First-principles data

Crystal & Space group & System & Functional & Remark & Result \\
\hline
Nb$_{6}$PdAu & Pm$\bar{3}$ & - & optPBE-vdW & - & density of states within about 0.4 eV of the Fermi level 1.163 states/eV per atom; energy of mixing from Nb3Au and Nb3Pd in the Pm-3n structure 1.031 meV/atom \\
Ga$_{6}$AsP$_{2}$Sb$_{3}$ & C2/m & - & r2SCAN+SOC & - & density of states within about 0.4 eV of the Fermi level 0.403 states/eV per atom \\
BaCdCu$_{2}$Zn & F222 & - & hybrid DFT (HSE06) & - & density of states within about 0.4 eV of the Fermi level 0.441 states/eV per atom \\
TaMoIr$_{10}$ & C2/m & - & r2SCAN+rVV10 & - & density of states within about 0.4 eV of the Fermi level 0.621 states/eV per atom \\
RuPdSi & P4/nmm & - & AM05 & - & density of states within about 0.4 eV of the Fermi level 0.948 states/eV per atom \\
ReIr5 & Cmmm & - & DFT (r2SCAN) & - & density of states within about 0.4 eV of the Fermi level 0.719 states/eV per atom; highest zone-centre vibration of the computed cell 206.8 cm⁻¹ \\
Ru$_{2}$Rh$_{4}$In$_{5}$Ga & I4mm & - & DFT (r2SCAN) & - & density of states within about 0.4 eV of the Fermi level 0.377 states/eV per atom; highest zone-centre vibration of the computed cell 232.6 cm⁻¹; energy of mixing from RuRh2Ga3 and RuRh2In3 in the P4/mmm structure 22.36 meV/atom \\
MgSc$_{2}$Hf & Cmmm & - & HISS+SOC & - & density of states within about 0.4 eV of the Fermi level 0.672 states/eV per atom \\
ZrIr$_{2}$Pt & Cmmm & - & DFT (PBEsol) & - & density of states within about 0.4 eV of the Fermi level 0.519 states/eV per atom \\
Yb2Ag3RuSi4 & C222 & - & DFT (PBEsol) & - & density of states within about 0.4 eV of the Fermi level 2.402 states/eV per atom; shear modulus (Hill average) 51.83 GPa; Young's modulus (Hill average) 134.5 GPa; highest zone-centre vibration of the computed cell 466.3 cm⁻¹; energy of mixing from YbRu2Si2 and YbAg2Si2 in the I4/mmm structure 37.76 meV/atom; Poisson's ratio (Hill average) 0.298 \\
fluorite-type lutetium dihydride & Fm$\bar{3}$m & - & optPBE-vdW & - & density of states within about 0.4 eV of the Fermi level 0.199 states/eV per atom; Drude plasma energy (mean over directions) 5.014 eV; resistivity times mean free path, ρλ (mean over directions) 14.09 10⁻¹⁶ Ω m² \\
La3Bi6SbAs2 & C2/m & - & DFT (PBEsol) & - & density of states within about 0.4 eV of the Fermi level 0.546 states/eV per atom; highest zone-centre vibration of the computed cell 137.3 cm⁻¹; energy of mixing from LaBi2Sb and LaBi2As in the P4/mmm structure 2.209 meV/atom \\
HfZrGe$_{2}$ & Pm & - & DFT (LDA) & - & density of states within about 0.4 eV of the Fermi level 0.380 states/eV per atom \\
Ge$_{5}$C & P2$_{1}$ & - & DFT (PBEsol) & - & density of states within about 0.4 eV of the Fermi level 0.332 states/eV per atom \\
Ti$_{2}$Al$_{3}$Ag$_{3}$ & Pm & - & AM05 & doubtful: the cells may differ in a second way, such as a distortion that only some of them made, so their differences needn't come from the stated change & density of states within about 0.4 eV of the Fermi level 0.577 states/eV per atom \\
Ru$_{2}$NiPdP$_{2}$ & P$\bar{4}$m2 & - & vdW-DF-C09 & doubtful & density of states within about 0.4 eV of the Fermi level 0.537 states/eV per atom \\
ZrTi4HfN6 & P3m1 & - & DFT (r2SCAN) & - & density of states within about 0.4 eV of the Fermi level 0.381 states/eV per atom \\
Y$_{3}$AgAu$_{2}$Cu$_{3}$In$_{3}$ & Imm2 & - & HSE12s & - & density of states within about 0.4 eV of the Fermi level 0.295 states/eV per atom; energy of mixing from YAgCuIn and YAuCuIn in the F-43m structure -0.071 meV/atom \\
Y$_{2}$Fe$_{2}$BC & Imma & - & r2SCAN+rVV10 & - & density of states within about 0.4 eV of the Fermi level 0.893 states/eV per atom; energy of mixing from YFeB and YFeC in the P4/nmm structure 34.16 meV/atom \\
Co2AgAl & Fmmm & - & DFT (PBEsol) & doubtful: it relaxed to a cell whose proportions differ from the given one's by over 8% & density of states within about 0.4 eV of the Fermi level 1.282 states/eV per atom; spin polarisation near the Fermi level -71.20 %; highest zone-centre vibration of the computed cell 323.1 cm⁻¹; largest spin moment on one atom 1.144 μB \\
Sn5GeSi3C3 & Cm & +2% biaxial strain in the (010) plane, other dimensions held & DFT (LDA) & - & density of states within about 0.4 eV of the Fermi level 0.105 states/eV per atom; energy relative to the unstrained cell 10.96 meV/atom; mean in-plane stress, positive in tension 4.272 GPa \\
Ti4Al3Ag & I4/mmm & - & DFT (r2SCAN) & - & density of states within about 0.4 eV of the Fermi level 0.892 states/eV per atom; highest zone-centre vibration of the computed cell 328.7 cm⁻¹; energy of mixing from TiAl and TiAg in the P4/mmm structure -9.721 meV/atom \\
Ca4Au4AsP3 & Fmm2 & - & DFT (r2SCAN) & - & density of states within about 0.4 eV of the Fermi level 0.209 states/eV per atom; highest zone-centre vibration of the computed cell 340.9 cm⁻¹; energy of mixing from CaAuAs and CaAuP in the P-6m2 structure -0.101 meV/atom \\
Pt4Al3GaGe4 & P-43m & - & hybrid DFT (HSE06) & doubtful & density of states within about 0.4 eV of the Fermi level 0.261 states/eV per atom \\